First-principles data

* germanium diffusion via the Si⁰–Si²⁺–O pathway at the -0.1% strained SiO2/Si(110) interface (model D, entry 40, d(Si–Si) = 2.34 Å, ∠Si–O–Si = 140°): HSE06 formation energy referenced to the atom in crystalline Si 2.03 eV
* B_Si at the a-Ti0.33Si0.67/Si contact (plane 5, site 2, 4 Si neighbours, sample 4): HSE06 with spin–orbit coupling segregation energy relative to the bulk -0.23 eV, shift in the Schottky barrier for electrons 1.291 eV
* As hopping along O-Si⁴⁺-S(for O) at a Si(110)/SiO2 interface, model B (around 20: Si-O-Si 138° and 142°) at -5.0% strain: HSE06 (remark: the structure didn't stay intact) formation energy referenced to the atom in crystalline Si 3.13 eV
* O* on Tc_ML/Cu/Tc(0001): HSE06 (VASP, free layers: 2, k points: 16, layers: 4) O adsorption energy at 1/4 ML coverage -4.02 eV, Φ(1/4 ML) − Φ(clean) -0.30 eV